Within G0W0 from r2SCAN, ZrSe2 (space group R-3m) is found to have an n-type Fermi surface complexity factor N_v*K* from G0W0 of 4.7, a smallest principal electron effective mass (G₀W₀) of 0.37 m_0, a G0W0 electron effective mass along the heaviest direction of 0.74 m_0, an assured electron Fermi-surface complexity factor N_v*K* at the G₀W₀ level of 4.7 and an assured electron density-of-states effective mass (G0W0) of 1.25 m_0.
Within G0W0 from r2SCAN, NbKS₂ (space group R3m) is found to have an n-type Fermi surface complexity factor N_v*K* from G0W0 of 12.1, a smallest principal electron effective mass (G₀W₀) of 0.67 m_0, a G0W0 electron effective mass along the heaviest direction of 0.75 m_0, an assured electron Fermi-surface complexity factor N_v*K* at the G₀W₀ level of 6.7 and an assured electron density-of-states effective mass (G0W0) of 2.10 m_0.